Simulation summary

DFT (r2SCAN) run on MgTe in F4̄3m, no. 216 finished: Debye sound velocity = 2.13 km s⁻¹, maximum sound velocity over all directions = 4.11 km s⁻¹, minimum acoustic velocity v_min over all propagation directions = 1.48 km s⁻¹, polycrystalline acoustic impedance = 14.4 MRayl, minimum lattice thermal conductivity at 300 K (Cahill model) = 0.39 W/(m·K)
hybrid DFT (HSE06) run on CaTa2O6 in Pnma finished: calculated direct gap Eg^dir = 5.11 eV, theoretical density = 7.38 g/cm3, formation energy with respect to competing phases = -25 meV per atom
r2SCAN+rVV10 run on CdGa₄Sb₄S in Cm, no. 8 finished: shear elastic modulus = 30 GPa, tensile modulus = 77 GPa
r2SCANh run on Ti₂SnO₆ in Pnnm, no. 58 finished: calculated direct gap Eg^dir = 3.20 eV, calculated electronic band gap Eg with SOC included = 3.21 eV, theoretical density = 5.27 g/cm3, formation energy with respect to competing phases = 28 meV per atom
hybrid DFT (HSE06) run on Ca2Ru3O8 in C2/m finished: cutoff MFP giving half of the total lattice thermal conductivity at 300 K by the BTE with the HSE06 hybrid functional = 42.6 nm, four-phonon scattering fraction for heat-carrying phonons at 300 K (BTE, HSE06) = 2.9 %
phonons at Γ and the response to a field (r2SCAN+rVV10) run on Cd₃BeTe₄ in I4̄2m, no. 121, temperature: 300, bands: hse06, carriers: electrons, doping: 19 finished: ε_static as supplied to AMSET = 10.3, effective polar phonon energy = 21 meV
hybrid DFT (HSE06) run on ZnSe finished: ΔEf = -0.88 eV atom⁻¹ [measured: formation enthalpy = -163.2 kJ/mol (298 K)]
r2SCAN+rVV10 run on Cd₄Te₃Se in P4̄3m, no. 215 finished: r2SCAN-BTE κl ∥ a at 300 K = 3.36 W/(m·K), r2SCAN lattice thermal conductivity κL in the b direction at 300 K from the phonon Boltzmann equation = 3.36 W/(m·K), κL along c at 300 K (r2SCAN-BTE) = 3.36 W/(m·K), r2SCAN BTE mean free path Λ50 at 50% thermal conductivity accumulation at 300 K = 85.7 nm, isotopically pure average lattice thermal conductivity at 300 K (r2SCAN, BTE) = 3.39 W/(m·K), four-phonon (4ph) share of scattering among the phonons responsible for heat transport at 300 K from the Peierls–Boltzmann equation in r2SCAN = 30.7 %
hybrid DFT (HSE06) run on Gd₃AlO in Pm3̄m, no. 221 finished: calculated band gap Eg = 0.00 eV
DFT (r2SCAN) run on Zr12Tl3Sn in Pmmm, (012) surface finished: surface energy γ = 1.73 J m⁻²
hybrid DFT (HSE06) run on MgCdSi2As4 in I-4 finished: magnetic moment = 0.00 μB/atom
DFT (PBEsol) run on CoNiSi₄ in R3̄m, no. 166 finished: PBEsol orientation-averaged coefficient of linear thermal expansion α at 300 K in the full quasiharmonic approximation = 9.2 10⁻⁶/K, degree of cancellation of the positive part of the thermal expansion by negative-γ phonon modes at 300 K with the PBEsol functional = 0.00 %
DFT (r2SCAN) run on Ti2AlN in P63/mmc finished: theoretical density = 4.35 g/cm3, formation energy with respect to competing phases = -41 meV per atom, cohesive energy = 5.72 eV atom⁻¹, N(EF) = 0.46 per eV per atom [measured: density = 4.3 g/cm³ (H phase, from X-ray lattice parameters)]
hybrid DFT (HSE06) run on ThOSe in P4/nmm, no. 129, temperature: 300 finished: lattice thermal conductivity along the c axis at 300 K (BTE, HSE06) = 4.79 W/(m·K)
AMSET without the carriers' screening of phonons (r2SCAN's bands fitted to HSE06's, with spin-orbit coupling) run on Cd₄GeSe₆ in Cc, no. 9 finished: p-type carrier mobility at 600 K computed with AMSET = 5 cm2/V·s, (S²σ)_max for hole doping (AMSET, T = 600 K) = 4.1 μW/(cm K²), p-type Seebeck coefficient S (10¹⁹ cm⁻³, 600 K, AMSET) = 422 μV/K, dimensionless figure of merit at 600 K, optimized over hole concentration, for an assumed phonon thermal conductivity = 0.21, hole mobility μh at 600 K along the second-highest-mobility axis (AMSET) = 5 cm2/V·s, polar optical phonon scattering rate of holes in the pure crystal at 600 K = 285.1 per ps
r2SCAN+rVV10 run on Cs2AgTaS4 in Fddd finished: theoretical density = 4.46 g/cm3, formation energy with respect to competing phases = -13 meV per atom, cohesive energy = 4.43 eV atom⁻¹
r2SCAN+rVV10 run on InGeTe₃ in P3̄1m, no. 162 finished: theoretical density = 5.90 g/cm3, formation energy with respect to competing phases = -24 meV per atom, cohesive energy = 3.09 eV atom⁻¹
DFT (r2SCAN) run on Hf₂MoPd in Fm3̄m, no. 225 finished: ΔEf = -0.41 eV atom⁻¹
Boltzmann equation in the hybrid HSE06 run on PrAsTe in Pnma, no. 62 finished: wave-like tunneling fraction of κL at 300 K from the Boltzmann transport equation with HSE06 = 1.97 %, mode-averaged relative phonon linewidth ⟨Γ/ω⟩ (HSE06 + BTE, 300 K) = 0.82 %
Boltzmann equation in PBEsol run on Ba₃SiO₅ in I4/mcm, no. 140, temperature: 300 finished: average fractional linewidth Γ/ω at T = 300 K from the phonon BTE with PBEsol force constants = 8.24 %
DFT (r2SCAN) run on V₂InC in P6₃/mmc, no. 194 finished: B0 = 166 GPa
DFT (r2SCAN) run on KSi in I4₁/acd, no. 142 finished: B0 = 19 GPa
phonons at Γ and the response to a field (r2SCAN+rVV10) run on SrBi₂Se₄ in R3̄m, no. 166 finished: ε_static as supplied to AMSET = 33.9, effective polar phonon energy = 19 meV
r2SCAN+rVV10 run on ZnAl₂GeN₄ in I4̄2m, no. 121, (103) slab finished: surface energy γ = 2.87 J m⁻²
DFT (r2SCAN) run on KNa₂ in P6₃/mmc, no. 194 finished: B0 = 6 GPa
G0W0 with the Bethe-Salpeter equation (from r2SCAN) run on Tl₂Ti₂O₇ in C2/m, no. 12 finished: calculated optical bandgap at the G0W0/BSE level = 2.96 eV, lowest G₀W₀-BSE excitation energy at Q = 0 = 3.03 eV, calculated exciton binding energy Eb accounted for in the optical band gap = 0.26 eV
DFT (r2SCAN) run on Gd₃InN in Pm3̄m, no. 221 finished: maximum on-site magnetic moment = 7.02 μB, saturation magnetic polarisation Js = 2.20 T, unsigned degree of spin polarisation at EF = 55 %, FM stabilisation energy against the most favourable competing order = 14 meV per magnetic atom
DFT (r2SCAN) run on Sr₃P₁₄ in P2₁/c, no. 14 finished: shear elastic modulus = 15 GPa, tensile modulus = 37 GPa
a photodiode's simulation (drift-diffusion, with HSE06's gap and AMSET on r2SCAN's bands) run on K₃BiO₄ in P1̄, no. 2 finished: photodiode 3 dB bandwidth = 0.71 GHz, bandwidth × quantum efficiency = 0.71 GHz, photodiode saturation current density = 31.8 A/cm², QE (λ = 248 nm) = 100 %
HSEsol run on ZnBeO₂ in Pna2₁, no. 33 finished: ΔEf = -2.24 eV atom⁻¹
DFT (r2SCAN) run on Cu₅Zn₂Ge in I4/mmm, no. 139 finished: magnetic moment = 0.00 μB/atom
DFT (r2SCAN) run on Rb₃Ga₂As₂ in R3̄m, no. 166 finished: median-to-maximum ratio of the plasma frequencies along the three principal axes = 1, solar absorptivity of a planar surface = 70 %, localized surface plasmon resonance quality factor −ε1/ε2 at 1550 nm = 1.43, optical reflectance for 1550 nm light = 73 %, polarization contrast in reflectance at 1550 nm = 0 points